DFT results

When a (100) film of WB (about 10 Å thick, with Fe for the outermost W) is calculated with r²SCAN (remark: doubtful), the work function is 4.49 eV.